Computed values

## CdTe (F-43m) with In on 6.25% of the Cd sites (9.0×10²⁰ cm⁻³), periodic array of neutral dopants, at the undoped r2SCAN+rVV10 lattice, no spin-orbit coupling
HSE06 on r²SCAN geometries results
remark: not checked against measurements; its carriers are neither clearly free nor bound
mean energy of the majority-spin In s level in the conduction band (above the valence band edge): 1.73 eV
bottom of the majority-spin In s level in the conduction band (above the valence band edge): 1.61 eV
top of the majority-spin In s level in the conduction band (above the valence band edge): 1.78 eV
filling of the majority-spin In s level in the conduction band: 100 %
share on In of the majority-spin In s level in the conduction band: 32 %